DFT results

- Sr3BC2H in P4/mmm: HSE06 hybrid DFT calculated Eg 0.00 eV